Calculated properties

We ran B2GP-PLYP-D3(BJ)//ωB97X-D3(BJ) on the dissociative attachment process e + P(O)H2 → O + PH2⁻ in the gas phase (remark: not checked against measurements) and found that its thermochemical threshold energy at 0 K is 3.48 eV.
We ran PBE0-D3(BJ)/SMD//B3LYP-D4 on the aqueous oxidation of the Si-Si bond of SiH3-SiH3 (a cluster model of silicon) by H2O2 with F⁻ (3 further explicit waters, etchant at 1 mol/L, its parts already together, an alternative to the lowest path found, multistep oxidation) (remark: this method missed its lab check) and found that its Gibbs energy barrier at 25 °C (largest rise from the reactants or any minimum reached first) is 90.6 kJ/mol.
We ran a mean-field microkinetic model on optB88-vdW//rev-vdW-DF2 (worse than guessing on published processes) on thermal ALD of Mo on Mo(110) from Mo(N(CH3)2)4, then HI, then H2 (doses: 10 Pa for 2 s then 100 Pa for 10 s then 100 Pa for 10 s, with 5 s purges) (remark: this model missed its lab check; the model has no sink for the precursor's carbon, so any that stays limits growth; saturation is unsure, as dense layers rebuild the surface; no growth of Mo, with solid C favoured; that may be false, as this functional puts deposition too far uphill) and found that its net Mo growth per cycle (100 °C) is 0.00 atoms/nm², its net Mo growth per cycle (200 °C) is 0.00 atoms/nm² and its net Mo growth per cycle (300 °C) is 0.00 atoms/nm².
We ran r²SCAN+rVV10 on the reaction O-H* + Mo(NtBu)2(NMe2)2 → O-Mo(NtBu)2(NMe2)* + HNMe2 (Mo(NtBu)2(NMe2)2 = bis(tert-butylimido)bis(dimethylamido)molybdenum) at a full inhibitor layer of butylphosphonic acid (bound by BuPO3H2 + OH* → PC4H10O3* + H2O; 3.4 per nm²), less one molecule per cell, on amorphous SiO2 surface with an OH density of 4.1 nm⁻² (surface cell area 1.45 nm²) (remark: one patch of a glass that a learned potential made; the slab has a lower form) and found that its reacting H-N distance at the transition state is 1.03 Å, its reacting Mo-O distance at the transition state is 2.89 Å, its reacting O-H distance at the transition state is 1.98 Å and its reacting Mo-N distance at the transition state is 2.22 Å.
When the reaction [C4H12NSi]* + Ru(tmm)(CO)3 → [C4H12NSi]Ru(tmm)(CO)2* + CO (Ru(tmm)(CO)3 = tricarbonyl(trimethylenemethane)ruthenium) at a full inhibitor layer of bis(dimethylamino)dimethylsilane (bound by SiMe2(NMe2)2 + H* → SiC4H12N* + C2H7N; 2.0 per nm²), less one molecule per cell, on β-Si3N4(0001) slab carrying 6.0 OH and 6.0 NH surface groups per nm² (surface cell area 1.50 nm²) is calculated with HSE06-D3(BJ)//r²SCAN+rVV10 (remark: not checked against measurements; the slab has a lower form), the reaction energy (from the separated reactants to the adsorbed products) is 0.98 eV and the reaction energy (from the separated reactants to the separated products) is 0.99 eV.
When a C atom (bonded to 3 H and C; one of 3 alike) of intact adsorbed (2,4-dimethylpentadienyl)(ethylcyclopentadienyl)ruthenium on Ru(0001) with a quarter monolayer of atomic oxygen adsorbed at hcp hollows in a (2×2) arrangement (at a coverage of 0.99/nm²) is calculated with PBEsol ΔSCF on r²SCAN+rVV10 geometries (remark: not checked against measurements; the hole is probably overscreened in this small cell), the core-level C 1s binding-energy shift (relative to C bonded to 3 H and C in gaseous Ru(EtCp)(dmpd), 1.51 Å from its heavy neighbour, after adding the adsorbate-free surface's work function) is -0.19 eV.
We ran PBEsol ΔSCF on r²SCAN+rVV10 geometries on a surface N atom (bonded to 4 Ta, and to Si of the adsorbate; 0.3 Å above the adsorbate-free surface's top heavy atom) beside reacted SiHMe3 (split into C3H9Si (on N) and H (on Ta)) on bare cubic TaN(100), distorted (coverage 0.65 per nm²) (remark: its lab check passed, but had no case like this; the thin slab distorts; the surface is metastable, as it has a lower form; the slab is probably too thin, so it may be 0.4 eV off; other products may be lower) and found that its core-level N 1s binding energy (from the Fermi level, calibrated to one measured line) is 398.29 eV and its core-level N 1s binding-energy shift (relative to the substrate's own line) is -0.35 eV.
We ran r²SCAN+rVV10//rev-vdW-DF2 on the reaction Ti(C6H6)* → Ti* + C6H6* on Si-terminated C54-TiSi2(111) (remark: the same calculation in rev-vdW-DF2 missed its lab check; only an estimate, as no saddle converged) and found that its activation barrier from the adsorbed reactant is 1.54 eV.
When the reaction FC6H4NH2 → C6H5FN* + H* (by C-H scission) on bare W(110) (1.13 nm² cell) is calculated with r²SCAN+rVV10 (remark: not checked against measurements), the reaction energy (from the separated reactants to the adsorbed products) is -3.68 eV.
We ran optB88-vdW//r²SCAN+rVV10 on the reaction SiMe3(NMe2) → SiMe3* + NMe2* (SiMe3(NMe2) = (dimethylamino)trimethylsilane) on a-MoO3 with 4.1 OH/nm² (Mo native oxide model) (surface cell area 1.46 nm²) (remark: r2SCAN+rVV10 missed its lab check on barriers; a lower, reacted state exists; an electron probably moves on adsorption; one patch of a glass that a learned potential made; the adsorbed molecule is an ion) and found that its activation barrier (from the adsorbed state) is 1.23 eV.
When Ge (Fd-3m) with Tl on 3.12% of the Ge sites (1.4×10²¹ cm⁻³) (periodic array of neutral dopants, at the undoped r2SCAN lattice, no spin-orbit coupling, conduction band edge taken at L) is calculated with TASK on r²SCAN geometries (remark: not checked against measurements), the number of free holes per dopant is 1.
We ran LAK on r²SCAN geometries on GaN (P63mc) with Be on 6.25% of the Ga sites (2.7×10²¹ cm⁻³) (periodic array of neutral dopants, at the undoped r2SCAN lattice, no spin-orbit coupling) (remark: the same calculation in HSE06 missed its lab check) and found that its optical effective mass along c (undoped host with as many holes in rigid bands) is 1.44 m_e and its optical effective mass perpendicular to c (undoped host with as many holes in rigid bands) is 1.46 m_e.
When the aqueous cleavage of the Si-O bond of Si(OCH3)2(CH2OC(O)(C(CH3)(=CH2)))-OCH3 by acid hydrolysis with H3O⁺ (associative pathway, 3 additional explicit waters, etchant concentration 1 mol/L) is calculated with ωB97M-V/C-PCM//B3LYP-D4 (remark: this method missed its lab check; probably too high, as the hydronium must stay beside the bond), the Gibbs energy barrier at 25 °C (largest rise from the reactants or any minimum reached first) is 64.9 kJ/mol and the log10 of the Eyring rate per bond in s⁻¹ (25 °C, 1 mol/L of etchant) is 1.4.
We ran PBE0-D3(BJ) on r²SCAN+rVV10 geometries on the reaction Si-O + HCl → Si-Cl + H-O of one molecule with one Si-O bond in Si42C10O64 model of amorphous silicon oxycarbide containing 9 at.% carbon and no hydrogen (for the bond that gave the lowest TS in the search) (remark: barely checked against measurements; the glass is a bond-switching model; probably about 0.2 eV too low, to judge by coupled cluster on molecules) and found that its activation barrier (from the molecule's lowest state beside the bond) is 0.67 eV.
When N on O's site in amorphous In-Zn oxide (In:Zn = 5:1) (at an O site originally bonded to In at 2.09 Å, In at 2.14 Å, In at 2.19 Å, Fermi level at the conduction band minimum, against ½N2 and ½O2) is calculated with HSE (remark: a learned potential made the glass; not checked against measurements, and a related check on crystals missed; a single hole may be bound too weakly; one site in one model), the formation energy (charge 0) is 4.78 eV.
When the reaction RhH(PF3)2* → Rh(PF3)2* + H* on Si-terminated MnP-type RhSi(011) (axes b < a < c) is calculated with RPBE//rev-vdW-DF2 (remark: this method puts whole depositions too far uphill), the reaction energy (each species adsorbed separately) is 0.12 eV.
When a Re-for-Si substitution in zinc-blende SiGe (chemically ordered alloy, total spin moment of 2 μ_B in the +1 charge state and 1 μ_B in the 0 charge state) is calculated with DD-r²SCAN (remark: such values missed their lab check), the emission width at 0 K (electron capture at charge +1) is 0.09 eV.
We ran r²SCAN on an O-site vacancy adjacent to a N-for-O substitution in β-gallium oxide (charge +1, on the Ga site with 4 O at 1.84 to 1.87 Å, the O site with 4 Ga at 1.87 to 2.08 Å and the O site with 4 Ga at 1.87 to 2.08 Å) (remark: such values missed their lab check, which had only other elements) and found that its initial-state Ga 2p binding-energy shift from the perfect crystal (one atom 4.9 Å from the defect's centre) is 0.71 eV.
We ran r²SCAN+rVV10 on the anatase polymorph of TiO2 with 1 Al and 1 P incorporated substitutionally at Ti sites for every 16 formula units (minimum-energy configuration among those examined, symmetry P1, at zero applied stress) (remark: not checked against measurements) and found that its mean bond length of Ti is 1.937 Å, its shortest bond of Ti is 1.770 Å, its effective coordination number of Ti is 5.7, its largest displacement of Ti from its ideal site is 0.19 Å, its mean bond length of Al is 1.870 Å and its shortest bond of Al is 1.802 Å.
When an intermediate in the gas-phase formation of Ni(CH2CHCH2)Cl and Al(CH2CHCH2)Cl2 from Ni(CH2CHCH2)2 and AlCl3 via ligand exchange (total spin 0, having both the existing and the new bonds) is calculated with r²SCAN-D4//ωB97X-D3(BJ) (remark: not checked against measurements), the enthalpy at 298 K relative to the separated reactants is -103.6 kJ/mol.
When an O vacancy near the SiO2/4H-SiC interface on the polar basal-plane faces (1.7 Å into amorphous SiO2 from interface 2 (C face, (000-1), of 4H-SiC), site bonded to 2 Si) is calculated with HSE (remark: one site in one model), the net spin moment (charge state +1) is 1 μB, the shortest distance across the vacancy, Si-Si (charge state +1) is 3.82 Å and the largest Hirshfeld spin of one atom, on Si (charge state +1) is 0.64 μB.
We ran LC-ωPBE-D3(BJ)/SMD//B3LYP-D4 on acid hydrolysis of the B–O bond in the B2O3 cluster model B(OH)2-OB(OH)2 by aqueous H3O⁺ (associative pathway, 3 additional explicit waters, etchant concentration 1 mol/L) (remark: this method missed its lab check; probably too high, as the hydronium must stay beside the bond) and found that its Gibbs energy of the reactant complex relative to the separated reactants (25 °C) is 30.3 kJ/mol, its Gibbs energy of the first transition state relative to the separated reactants (B-O forms, 25 °C) is 66.8 kJ/mol, its Gibbs energy of the first intermediate relative to the separated reactants (adduct, 25 °C) is 55.1 kJ/mol, its Gibbs energy of the second transition state relative to the separated reactants (H transfer, 25 °C) is 56.8 kJ/mol, its Gibbs energy of the second intermediate relative to the separated reactants (adduct, 25 °C) is 58.0 kJ/mol and its Gibbs energy of the third transition state relative to the separated reactants (B-O breaks and H transfer, 25 °C) is 65.2 kJ/mol.
When gaseous Sb(NH2)2⁺ (singlet, cation of: diamidoantimony) is calculated with ωB97X-D3(BJ), the Sb-N distance (center to ligand) is 1.926 Å and the N-Sb-N angle is 97 degrees.
When the fcc Rh Σ9 (5 5 11)/(1 1 13) [1-10] asymmetric tilt GB is calculated with GGA-PBEsol (remark: the same calculation in r2SCAN missed its lab check; may depend on the cell's size), the grain boundary energy is 1.295 J/m².